Simulation summary

| Compound | Symmetry | Theory | Remark | Log moment slope with log volume | Hydrostatic bulk modulus [GPa] |
|---|---|---|---|---|---|
| Mn2Pd3Sn | C2/m | DFT (r2SCAN) | - | 0.33 | 137 |
| Eu3Rh4Pb13 | Pm-3n | DFT (r2SCAN) | - | 0.03 | 64.5 |
| Mg2Ru7O18 | P-1 | DFT (r2SCAN) | - | 0.50 | 119 |
| Er2FeC4 | Ibam | DFT (r2SCAN) | 4f moments left out | 3.29 | 158 |